Simulation summary

| formula | space group | system | method | remark | result |
|---|---|---|---|---|---|
| wurtzite AlN with Mg on 12.5% of the cation sites and Mo on 4.17% of the cation sites | - | stress-free, one quasi-random Al40Mg6Mo2N48 cell, single domain | r²SCAN | not checked against measurements | elastic constant C11 354 GPa; elastic constant C12 132 GPa; elastic constant C13 107 GPa; elastic constant C33 294 GPa; elastic constant C44 108 GPa |
| beta-gallium oxide | C2/m | interstitial H, most stable configuration on the diffusion path | GGA-PBEsol | not checked against measurements | lowest principal value of the elastic dipole (positive if it expands the crystal) (charge +1, Fermi level at the valence band top) 2.2 eV; middle principal value of the elastic dipole (positive if it expands the crystal) (charge +1, Fermi level at the valence band top) 2.2 eV; highest principal value of the elastic dipole (positive if it expands the crystal) (charge +1, Fermi level at the valence band top) 3.8 eV |
| surface-bound SiH2Br2 on (10-11)-oriented hexagonal MoSi2 with silicon termination | - | - | rev-vdW-DF2 | this method missed its lab check | adsorption energy (negative if bound) -0.49 eV; formation energy (against HBr(g), SiH4(g) and H2(g)) -2.01 eV |
| amorphous InGaZnO4 generated with a cooling rate of 3 K/ps | - | O atom (bonded to 1 In, 2 Ga and 1 Zn; 3.07 Å from the defect) at an O vacancy holding one H (charge +1; as H on metal; the missing O was bonded to 3 In and 1 Zn; nearest metals In at 2.1 Å, In at 2.1 Å, In at 2.5 Å, Zn at 2.7 Å and Ga at 3.1 Å) | HSE06 on r2SCAN geometries | such values missed their lab check; a learned potential made the glass | quadrupole coupling C_Q of ¹⁷O -2.53 MHz |
| gas-phase reaction Ru(EtCp)(dmpd) + Si(NH2)4 → Ru(NHSi(NH2)3)(dmpd) + EtCpH | - | second reactant: a molecular model of an amino group; surface modeled: silicon nitride; EtCpH: 1-ethylcyclopentadiene, dmpd: 2,4-dimethylpentadienyl | transition-state theory with Eckart tunneling on ωB97M-V//ωB97X-D3(BJ) | not checked against measurements; another of the model's groups binds in the highest saddle, which may lie too low | log10 of the reaction probability per collision (100 °C, high-pressure limit) -29.5; log10 of the reaction probability per collision (200 °C, high-pressure limit) -24.8; log10 of the reaction probability per collision (300 °C, high-pressure limit) -21.7; log10 of the reaction probability per collision (400 °C, high-pressure limit) -19.5 |
| Ti_S in free-standing monolayer 1T-SnS2 | - | - | rev-vdW-DF2 | the same atoms are lower as another defect; not checked against measurements | formation energy when neutral (from hcp Ti and α-S) 1.36 eV |
| gaseous HfH(NMe2)3 | - | - | PBE0-D3(BJ) | - | Hf-H distance (centre to ligand) 1.872 Å; Hf-N distance (centre to ligand) 2.015 Å; intrinsic atomic orbital charge on the central Hf 1.27 e; Bader charge on the central Hf 2.35 e |
| the reaction CH2C* → CHC* + H* on Mo(110) | - | - | harmonic transition-state theory on r2SCAN+rVV10//rev-vdW-DF2 | the same calculation in rev-vdW-DF2 missed its lab check on barriers; the saddle is mainly another motion than the bond's breaking | log10 of the forward rate constant in s⁻¹ (200 °C) 11.9; log10 of the forward rate constant in s⁻¹ (300 °C) 12.0; log10 of the forward rate constant in s⁻¹ (400 °C) 12.1; log10 of the backward rate constant in s⁻¹ (300 °C, per site at unit coverages) 2.5 |